Simulation summary

With vdW-DF2, we obtain for Cu2S3SiTeZn in Amm2 (Cm ordering, 42% unlike pairs) (remark: doubtful: it includes the strain energy of another functional's geometry) a relative energy taking the Cm atomic ordering with 50% unlike-species pairs as zero of 12.29 meV atom⁻¹.
Calculations on C3GeSi2 in Cm with r2SCAN meta-GGA yield a relative energy taking the Cm atomic ordering with 50% unlike-species pairs as zero of 12.18 meV atom⁻¹.
With PET-OMat-S (machine-learned potential), we obtain for Ti4CoNi3 in P-1 (P-1 order with 38% unlike pairs) a relative energy taking the Cm atomic ordering with 50% unlike-species pairs as zero of -3.623 meV atom⁻¹.
With HSE06+D3, we obtain for In4S2SeTe in P1 a relative energy taking the Cm atomic ordering with 50% unlike-species pairs as zero of -2.284 meV atom⁻¹.
Calculations on Ag2GeHgSeTe3 in Aem2 (Cm ordering, 42% unlike pairs) with DFT-LDA (remark: doubtful: it includes the strain energy of another functional's geometry) yield a relative energy taking the Cm atomic ordering with 50% unlike-species pairs as zero of -2.052 meV atom⁻¹.
With N12-SX, we obtain for Li2PbGeS3Se in Cmc21 (Cm order with 39% unlike pairs) (remark: doubtful: it includes the strain energy of another functional's geometry) a relative energy taking the Cm atomic ordering with 50% unlike-species pairs as zero of 2.009 meV atom⁻¹.
With rVV10, we obtain for ordered SnS0.5Se1.5 in Cm (Cm ordering, 46% unlike pairs) a relative energy taking the Cm atomic ordering with 50% unlike-species pairs as zero of 0.216 meV atom⁻¹.
Calculations on BaMg2AsBi in P3m1 with HSE06 hybrid DFT yield a relative energy taking the Cm atomic ordering with 50% unlike-species pairs as zero of 0.016 meV atom⁻¹.
Calculations on Ag2CdGeSeTe3 in Aem2 (Cm ordering, 42% unlike pairs) with CAM-B3LYP (remark: doubtful: it includes the strain energy of another functional's geometry) yield a relative energy taking the Cm atomic ordering with 50% unlike-species pairs as zero of 0.422 meV atom⁻¹.
With r2SCAN+rVV10, we obtain for ordered SnSe0.25S0.75 in P-1 a relative energy taking the Cm atomic ordering with 50% unlike-species pairs as zero of -0.636 meV atom⁻¹.
With PET-MAD-S 1.6 (machine-learned potential), we obtain for ordered Ga0.375Al0.625As in P1 a relative energy taking the Cm atomic ordering with 50% unlike-species pairs as zero of 0.362 meV atom⁻¹.
Calculations on Ag2CdSeSiTe3 in Aem2 (Cm ordering, 42% unlike pairs) with rSCAN (remark: doubtful: it includes the strain energy of another functional's geometry) yield a relative energy taking the Cm atomic ordering with 50% unlike-species pairs as zero of 1.001 meV atom⁻¹.